Q: What does DFT-r2SCAN give for the V_O + 2H defect close to the HfO2/Ge(001) interface (0.4 Å from the upper (001) face of Ge, interface 1, into amorphous HfO2) (remark: one site in one model; one charge is only metastable; the passivant doesn't stay bonded at the defect; includes a wider rearrangement of the stack; the same calculation in HSE06 missed its lab check)?
A: The trap energy ET − EV for the +2/+1 transition, referenced to the Ge valence band is 0.65 eV.